Simulation summary

crystal & space group & system & theory & remark & electron affinity [eV] & experimental value \\
\hline
GaSe$_3$Y & P3m1, #156 & two-dimensional crystal, 1-layer & DFT-r2SCAN & doubtful & 6.6 & - \\
InCl & Cmcm & (001) surface, 15.8 Å film & DFT-PBE & - & 3.3 & - \\
ordered Si$_{0.5}$Ge$_{0.5}$O$_2$(010) slab & Cmmm, #65 & slab thickness = 15.5 Å & LAK & - & 5.3 & - \\
ordered NaTa$_{0.5}$Nb$_{0.5}$O$_3$(11-20) slab & R-3, #148 & slab thickness = 8.2 Å & DFT-PBEsol & - & 4.0 & - \\
cristobalite-type germanium dioxide(001) slab & P4$_1$2$_1$2, #92 & slab thickness = 5.4 Å & PBEsol+D3(BJ) & - & 6.0 & - \\
chalcopyrite cadmium germanium arsenide(110) slab & - & slab thickness = 8.6 Å & DFT-r2SCAN & - & 4.4 & - \\
silicon carbide(100) slab & C2/m, #12 & slab thickness = 10.0 Å & DFT (LDA) & - & 3.7 & SiC (6H, P63mc): electron affinity 3.9 eV \\
HfSSe & P3m1, #156 & two-dimensional crystal, 4-layer & DFT (LDA) & doubtful & 5.6 & - \\